DFT results

## CdHg4ZnSe3Te3 (space group Cm, monoclinic)
r2SCAN meta-GGA results
mean nearest-neighbour (NN) distance of cadmium for a coordination number of 4: 2.702 Å
mean nearest-neighbour (NN) distance of mercury for a coordination number of 4: 2.765 Å

## Zn7CdS4Se3Te (space group Pm, monoclinic)
DFT (PBE) results
mean nearest-neighbour (NN) distance of cadmium for a coordination number of 4: 2.551 Å
mean nearest-neighbour (NN) distance of zinc for a coordination number of 4: 2.464 Å

## MgCd5Te5Se (space group Cm, monoclinic)
DFT (PBE) results
mean nearest-neighbour (NN) distance of cadmium for a coordination number of 4: 2.838 Å
mean nearest-neighbour (NN) distance of magnesium for a coordination number of 4: 2.779 Å

## ordered Cd0.4Zn0.6O (space group Cm, monoclinic)
DFT (PBEsol) results
mean nearest-neighbour (NN) distance of cadmium for a coordination number of 4: 2.192 Å